r2SCAN+rVV10 predicts that CsRb₂P [Cmcm, orthorhombic] has a net magnetization of 0.00 μB/atom.
DFT-r2SCAN predicts that Rb₄Au₇Sn₂ [R-3m, rhombohedral] has a formation energy per atom of -0.39 eV/atom.
DFT-r2SCAN gives SrMnSbAs [I4/mmm, tetragonal] a net magnetization of 0.00 μB/atom.
DFT-r2SCAN predicts that Co₂Ga₂S₅ [C2, monoclinic] has a maximum altermagnetic splitting ΔE_max of 0.39 eV, an average AM spin splitting of 0.049 eV and an altermagnetic (AM) stabilisation energy ΔE = min(E_non-AM) − min(EAM) of 7.3 meV per magnetic atom.
DFT-r2SCAN predicts that GdCuZn₂P₃ [P6₃/mmc, hexagonal] (remark: the magnetic order is undecided) has a net magnetization of 0.99 μB/atom.
r2SCAN+rVV10 predicts that CsLaS₂ [P-3m1, trigonal] has a theoretical density of 4.29 g cm⁻³ and a cohesive energy Ec of 4.93 eV/atom.
r2SCAN+rVV10 predicts that Zn2NCl [Pna21] has a volume per atom of 16.4 Å3/atom.
rev-vdW-DF2 predicts that YBiTe₃ [P3m1, trigonal] has a theoretical density of 6.49 g cm⁻³ and an energy relative to competing phases of 28 meV per atom. Experimentally, YBiTe3 (Bi2Te2S type, R-3m) has a density of 6.7 g/cm³ (X-ray density).